Simulation summary

Task: estimate the r2SCAN result for Li5AgO4 (C2/m).
Answer: onset energy of strong light absorption (abs. coeff. 10/μm) 2.317 eV, reflectance (589 nm) 21.98 %, refractive index at 589 nm 2.763, 589 nm extinction coefficient 0.079, refractive index at 193 nm 1.486 and 193 nm extinction coefficient 0.822